Simulation summary

NiO [R-3m, No. 166] (-2.25% uniaxial strain along [11-20]) was studied in r2SCAN+SOC, where its magnetic moment equals 0.00 μB per atom. Within OFR2, CoCuNi [I4mm, No. 107] is found to have a N(E) within ~0.2 eV of EF of 0.823 states/eV per atom, a ⟨vF⟩ of 3.431 10⁵ m/s, a spin polarization ratio near the Fermi energy of -63.52 % and a maximum local spin moment of 1.720 μ_B. Within r2SCAN+rVV10, L21 Fe2GaMn [Fm-3m, No. 225] (remark: not the ground state) is found to have a magnetic moment of 1.96 μB per atom. Ag2SrO2 [C2/c] was studied in DFT (PBEsol), where its hole effective mass mh* harmonically averaged over directions equals 0.499 m_e and its highest Γ-point phonon frequency of the simulation cell equals 541.9 cm-1. Within rVV10, Cl4Sn [C2/c, No. 15] (at 3 GPa) is found to have a calculated band gap Eg of 2.44 eV. Within r2SCAN meta-GGA, N4PtSi4Zn [P42/mcm, No. 132] (remark: doubtful) is found to have a hole effective mass mh* harmonically averaged over directions of 2.000 m_e. CuSnZr [P63mc, No. 186] was studied in HSE06 hybrid DFT, where its N(E) within ~0.2 eV of EF equals 0.370 states/eV per atom, its shear modulus (VRH average) equals 70.07 GPa, its polycrystalline Young's modulus (Hill) equals 174.7 GPa, its elastic constant C11 equals 217.4 GPa, its elastic constant C12 equals 77.24 GPa and its elastic constant C13 equals 72.29 GPa. Within DFT (PBEsol), B2CdGeO6 [R-3, No. 148] is found to have a lowest Γ-point phonon frequency excluding acoustic modes (imaginary reported as negative) of 140.9 cm-1, an orientationally averaged electronic relative permittivity εr,∞ of 3.697, a n_avg (long-wavelength limit, mean over directions) of 1.923 and a Δn (ne − no) of -0.139. Within r2SCAN meta-GGA, SrIrZnCd [Cm] is found to have a mean atomic volume of 24.4 Å3/atom. HfVW2 [F-43m] (on the lattice of NbVW2) was studied in DFT (PBEsol), where its electron-phonon resistivity at 300 K equals 10.1 micro-ohm cm. GeHf2N [P63/mmc, No. 194] was studied in DFT (PBEsol), where its N(E) within ~0.2 eV of EF equals 0.350 states/eV per atom, its shear modulus (VRH average) equals 95.29 GPa, its polycrystalline Young's modulus (Hill) equals 243.4 GPa, its elastic constant C11 equals 274.1 GPa, its elastic constant C12 equals 108.0 GPa and its elastic constant C13 equals 147.4 GPa. Within SCAN, BrINiSe6 [P1, No. 1] (remark: doubtful: it includes the strain energy of another functional's geometry) is found to have a formation energy from the elements of -0.16 eV per atom.